Calculated properties

- NNbTi in No. 157: r2SCAN+rVV10 volume 12.8 Å³ per atom
- ordered Sr0.5Ca0.5Te in No. 123: DD-PBE0 theoretical smallest direct gap 2.532 eV
- AlO4V in No. 63: LDA volume 10.5 Å³ per atom
- Al2Pd2TaV in No. 115: LDA lowest optical phonon at the zone centre (negative if imaginary) 134.4 cm⁻¹
- Cu6Se8SnW in No. 216: vdW-DF3-opt1 theoretical band gap 0.00 eV
- BaIO6Tl in No. 149: SevenNet-0 (machine-learned potential) shear modulus (Hill average) 27.51 GPa, Young's modulus (Hill average) 73.17 GPa, elastic constant C11 142.1 GPa, elastic constant C12 84.54 GPa, elastic constant C13 43.48 GPa, elastic constant C33 75.14 GPa
- Ag2SnF6 in P-31m: AM05 theoretical band gap 1.13 eV
- BeCdSe2 in No. 8, (010) in-plane biaxial strain of -0.75%: r²SCAN static dielectric constant 9.4